HSE06 ΔSCF on r2SCAN+rVV10 geometries run on bare Ge(100), with buckled dimers (p(2×2)), surface Ge atom (bonded to 3 Ge, and to Cl of the adsorbate; 0.5 Å below the adsorbate-free surface's top heavy atom) beside reacted Si2Cl6 (split into Cl5Si2 (on Ge) and Cl (on Ge)), coverage 0.78 per nm² (remark: its lab check passed, but had no case like this; a 3p hole stands in for the 3d one; other products may be lower) finished: EB(Ge 3d5/2) (adsorbate-free surface E_vac = 0, calibrated to one experimental line) = 34.38 eV, XPS chemical shift of Ge 3d5/2 from the substrate component = 0.56 eV
r2SCAN ΔSCF on r2SCAN+rVV10 geometries run on bare monoclinic HfO2(001), Ge atom (bonded to 4 H) of intact adsorbed GeH4, coverage 0.95 per nm² (remark: its lab check passed, but had no case like this; the surface is metastable, as it has a lower form; a 3p hole stands in for the 3d one; at best metastable, as a reacted form is lower) finished: EB(Ge 3d5/2) (adsorbate-free surface E_vac = 0, calibrated to one experimental line) = 36.69 eV
r2SCAN ΔSCF on r2SCAN+rVV10 geometries run on Si0.5Ge0.5(100), with OH on each dimer's Si and H on its Ge, on alternate sides of the row, surface Ge atom (bonded to H, Si and Ge, and to Si of the adsorbate; 1.5 Å below the adsorbate-free surface's top heavy atom) beside reacted SiH2I2 (split into H2ISi (on Ge) and I (on Si)), coverage 0.82 per nm² (remark: its lab check passed, but had no case like this; one random arrangement of the alloy; a 3p hole stands in for the 3d one; other products may be lower) finished: EB(Ge 3d5/2) (adsorbate-free surface E_vac = 0, calibrated to one experimental line) = 33.60 eV, XPS chemical shift of Ge 3d5/2 from the substrate component = 0.29 eV, initial-state contribution to the substrate-referenced germanium 3d5/2 binding-energy shift = 0.10 eV, final-state contribution to the Ge 3d5/2 core-level shift relative to the substrate peak = 0.19 eV
r2SCAN ΔSCF on r2SCAN+rVV10 geometries run on bare GaN (101̄0) substrate, Ge atom (in GeH3; bonded to 3 H, and to N of the surface) of reacted GeH4 (split into GeH3 (on N) and H (on Ga)), adsorbate coverage of 1.01 per nm² (remark: its lab check passed, but had no case like this; a 3p hole stands in for the 3d one; other products may be lower) finished: EB(Ge 3d5/2) (adsorbate-free surface E_vac = 0, calibrated to one experimental line) = 36.03 eV